## Pt (platinum) [Fm-3m], freestanding 4.07 nm thick membrane with (111) surface orientation, made, 18-atomic-layer-thick film
DFT (PBEsol) results
remark: this method missed its lab check on elements' work functions
work function Φ: 5.87 eV

## adlayer of MeCp on Al/Sc-terminated Al3Sc(111), A = 1.16 nm²
rev-vdW-DF2 results
remark: the surface itself rearranges
work function at a coverage of 3.4 per nm²: 3.43 eV
q_Bader per adsorbate (average, 3.4 nm⁻²): -0.78 e

## NiSi2 [Fm-3m], free-standing 1.97 nm diameter [110] nanowire, 89 atoms per repeat, as Ni30Si59
PBEsol on rescaled r2SCAN geometries results
remark: this method missed its lab check on elements' work functions
work function Φ: 4.57 eV

## clean Cu(111) surface, full inhibitor layer of 1-hexyne (bound by BuCCH → C6H9* + ½ H2), 1.48 nm² supercell, coverage of 6.1 molecules/nm²
r2SCAN+rVV10 results
electron work function: 2.50 eV

## O/RhSi(011) with Si termination (MnP-type, b < a < c setting), A = 1.58 nm²
rev-vdW-DF2 results
work function at a coverage of 0.6 per nm²: 5.10 eV
q_Bader per adsorbate (average, 0.6 nm⁻²): -1.29 e

## one Al atom on free-standing pristine monolayer 1H-NbS2, where it lands, in a periodic sheet of 48 atoms
rev-vdW-DF2 results
work function on the side with the atom: 5.73 eV

## adlayer of cod on Al-terminated θ-CuAl2(001), 1.83 nm² cell, cod: 1,5-cyclooctadiene
rev-vdW-DF2 results
work function at a coverage of 0.5 per nm²: 4.07 eV
q_Bader per adsorbate (average, 0.5 nm⁻²): -1.33 e
work function at a coverage of 1.1 per nm²: 4.09 eV
q_Bader per adsorbate (average, 1.1 nm⁻²): -1.34 e
work function at a coverage of 1.6 per nm²: 4.17 eV
q_Bader per adsorbate (average, 1.6 nm⁻²): -1.31 e

## N(CH3)2 overlayer on tetragonal MoSi2(110) (mixed Mo/Si termination), A = 1.25 nm²
rev-vdW-DF2 results
work function at a coverage of 3.2 per nm²: 3.44 eV
q_Bader per adsorbate (average, 3.2 nm⁻²): -0.55 e
work function at a coverage of 4.0 per nm²: 3.29 eV
q_Bader per adsorbate (average, 4.0 nm⁻²): -0.57 e
work function at a coverage of 4.8 per nm²: 3.25 eV
q_Bader per adsorbate (average, 4.8 nm⁻²): -0.50 e

## SiH on Ru(10-11), A = 0.93 nm²
rev-vdW-DF2 results
work function at a coverage of 1.1 per nm²: 5.18 eV
q_Bader per adsorbate (average, 1.1 nm⁻²): 0.35 e
work function at a coverage of 4.3 per nm²: 5.05 eV
q_Bader per adsorbate (average, 4.3 nm⁻²): 0.38 e
work function at a coverage of 7.6 per nm²: 4.90 eV
q_Bader per adsorbate (average, 7.6 nm⁻²): 0.41 e

## initially bare TiN(111), ending in Ti, after replacing 6.5 N per nm² by 3 Cl each, cell area 0.93 nm²
RPBE//r2SCAN+rVV10 results
remark: a rebuilt layer, which a real surface needn't reach; its electronic state is in doubt; r2SCAN+rVV10's magnetism here may be an artefact; the slab may be too thin
WF: 4.72 eV
change in work function from the unmodified surface: 0.37 eV

## an adlayer of CO on Si-terminated IrSi(011) (axes b < a < c), 1.57 nm² cell
rev-vdW-DF2 results
work function at a coverage of 10.2 per nm²: 5.15 eV
q_Bader per adsorbate (average, 10.2 nm⁻²): -0.31 e
work function at a coverage of 12.7 per nm²: 4.99 eV
q_Bader per adsorbate (average, 12.7 nm⁻²): -0.29 e

## copper film strained to the in-plane lattice constant of bare MgO(100), θ = 1 ML
r2SCAN+rVV10 results
WF: 5.15 eV
minimum interatomic distance between the first monolayer and substrate O: 2.18 angstrom
Bader atomic charge averaged over the first layer: -0.07 e
size of the outermost atomic layer's Hirshfeld spin moment, per atom: 0.00 Bohr magnetons
top-layer ε_d relative to E_F: -1.67 eV

## S adsorbed on clean Al(110), coverage 8.9 nm⁻², cell area 0.90 nm²
rev-vdW-DF2//r2SCAN+rVV10 results
remark: a rebuilt layer, which a real surface needn't reach; r2SCAN+rVV10 missed its lab check on level shifts
WF: 4.49 eV
change in work function from the unmodified surface: 0.23 eV

## an adlayer of SiH3 on Si-terminated C49-TiSi2(021) (axes a < c < b), 1.36 nm² cell
rev-vdW-DF2 results
remark: the surface itself rearranges
work function at a coverage of 8.1 per nm²: 4.68 eV
q_Bader per adsorbate (average, 8.1 nm⁻²): -0.09 e

## H adsorbed on clean Ni(111), coverage 6.4 nm⁻², cell area 0.62 nm²
RPBE//r2SCAN+rVV10 results
remark: its electronic state is in doubt; r2SCAN+rVV10 missed its lab check on level shifts
WF: 4.97 eV
change in work function from the unmodified surface: 0.05 eV

## adlayer of TiCp on Al-terminated γ-TiAl(110), A = 1.37 nm²
rev-vdW-DF2 results
remark: at best metastable in rev-vdW-DF2
work function at a coverage of 5.1 per nm²: 3.05 eV
q_Bader per adsorbate (average, 5.1 nm⁻²): 0.05 e

## Ir (iridium) [Fm-3m], freestanding 2.22 nm thick membrane with (111) surface orientation, made, 10-atomic-layer-thick film
RPBE on rescaled r2SCAN geometries results
remark: this method missed its lab check on elements' work functions
work function Φ: 5.35 eV

## WSi2 [I4/mmm], free-standing 0.63 nm diameter [001] nanowire, 18 atoms per repeat, as W6Si12
PBEsol on rescaled r2SCAN geometries results
remark: this method missed its lab check on elements' work functions
work function Φ: 4.62 eV

## IrAl [Pm-3m], freestanding 1.95 nm thick membrane with (100) surface orientation, made, 13 atomic planes thick, aluminum outermost on each side
DFT (r2SCAN) results
remark: this method missed its lab check on elements' work functions; the relaxation wasn't fully converged; magnetic here, unlike the bulk, perhaps spuriously
work function Φ: 4.23 eV

## pseudomorphic Al on monolayer MoS2, 2 monolayers
r2SCAN+rVV10 results
WF: 4.25 eV
minimum interatomic distance between the first monolayer and substrate S: 2.41 angstrom
Bader atomic charge averaged over the first layer: 0.31 e
size of the outermost atomic layer's Hirshfeld spin moment, per atom: 0.00 Bohr magnetons

## adlayer of atomic Ru on Ru/Si-terminated CsCl-type RuSi(110), A = 0.97 nm²
rev-vdW-DF2 results
remark: lies above a mixture of thinner and denser layers in rev-vdW-DF2
work function at a coverage of 4.1 per nm²: 4.61 eV
q_Bader per adsorbate (average, 4.1 nm⁻²): -0.36 e
work function at a coverage of 6.2 per nm²: 4.67 eV
q_Bader per adsorbate (average, 6.2 nm⁻²): -0.33 e

## layer of adsorbed CHC on Si-terminated TiSi(210) (lattice parameters b < c < a), A = 0.97 nm²
rev-vdW-DF2 results
remark: the surface itself rearranges
work function at a coverage of 6.2 per nm²: 4.38 eV
q_Bader per adsorbate (average, 6.2 nm⁻²): -2.01 e
work function at a coverage of 7.2 per nm²: 4.22 eV
q_Bader per adsorbate (average, 7.2 nm⁻²): -1.78 e
work function at a coverage of 9.2 per nm²: 3.60 eV
q_Bader per adsorbate (average, 9.2 nm⁻²): -1.59 e

## Au (gold) [Fm-3m], freestanding NW (wire axis ∥ [110], D = 0.48 nm), periodic cell containing 3 atoms
PBEsol on rescaled r2SCAN geometries results
remark: this method missed its lab check on elements' work functions
work function Φ: 5.51 eV

## NiAl (nickel monoaluminide) [Pm-3m], freestanding 1.29 nm thick membrane with (100) surface orientation, made, 9-atomic-layer slab, Al termination on both surfaces, ordered F overlayer adsorbed on the upper one at a coverage of 6.1 atoms/nm²
RPBE on rescaled r2SCAN geometries results
remark: this method missed its lab check on elements' work functions
WF (avg. of top and bottom faces): 4.87 eV

## fully strained (unrelaxed in-plane) epitaxial Au layer on Mo(100), 3 monolayers
r2SCAN+rVV10 results
remark: the slab's magnetism may be an artefact
WF: 5.05 eV
minimum interatomic distance between the first monolayer and substrate Mo: 2.82 angstrom
Bader atomic charge averaged over the first layer: -0.44 e
size of the outermost atomic layer's Hirshfeld spin moment, per atom: 0.00 Bohr magnetons
top-layer ε_d relative to E_F: -3.37 eV

## CoSi (cobalt monosilicide) [P2_13], freestanding NW (wire axis ∥ [100], D = 0.78 nm), 20 atoms per unit cell, composition Co10Si10
DFT (r2SCAN) results
remark: this method missed its lab check on elements' work functions; magnetic here, unlike the bulk, perhaps spuriously
work function Φ: 4.64 eV

## W [Im-3m], free-standing 0.8 nm diameter [110] nanowire, 14 atoms per repeat
PBEsol on rescaled r2SCAN geometries results
remark: this method missed its lab check on elements' work functions
work function Φ: 4.05 eV

## fully strained (unrelaxed in-plane) epitaxial Co layer on Ta(110), 2 monolayers
r2SCAN+rVV10 results
WF: 4.21 eV
minimum interatomic distance between the first monolayer and substrate Ta: 2.56 angstrom
Bader atomic charge averaged over the first layer: -0.36 e
size of the outermost atomic layer's Hirshfeld spin moment, per atom: 2.11 Bohr magnetons
top-layer ε_d relative to E_F: -1.78 eV

## CH on Mo(110), A = 1.12 nm²
rev-vdW-DF2 results
work function at a coverage of 0.9 per nm²: 4.75 eV
q_Bader per adsorbate (average, 0.9 nm⁻²): -0.98 e
work function at a coverage of 3.6 per nm²: 4.54 eV
q_Bader per adsorbate (average, 3.6 nm⁻²): -0.97 e
work function at a coverage of 5.3 per nm²: 4.52 eV
q_Bader per adsorbate (average, 5.3 nm⁻²): -0.93 e

## adlayer of atomic O on Si-terminated PtSi(011) (axes b < a < c), A = 1.58 nm²
rev-vdW-DF2 results
remark: the surface itself rearranges
work function at a coverage of 5.1 per nm²: 6.10 eV
q_Bader per adsorbate (average, 5.1 nm⁻²): -1.49 e

## NH2 adlayer on Si-terminated NbSi2(10-12), A = 1.53 nm²
rev-vdW-DF2 results
remark: the surface itself rearranges; at best metastable in rev-vdW-DF2; may be far too high, as forms that rebuild the surface were set aside
work function at a coverage of 14.3 per nm²: 2.44 eV
q_Bader per adsorbate (average, 14.3 nm⁻²): -0.76 e

## fully strained (unrelaxed in-plane) epitaxial Al layer on Au(110), θ = 1 ML
r2SCAN+rVV10 results
remark: includes a change of the substrate itself; a form with a torn or sheared substrate is lower
WF: 4.01 eV
minimum interatomic distance between the first monolayer and substrate Au: 2.57 angstrom
Bader atomic charge averaged over the first layer: 1.69 e
size of the outermost atomic layer's Hirshfeld spin moment, per atom: 0.00 Bohr magnetons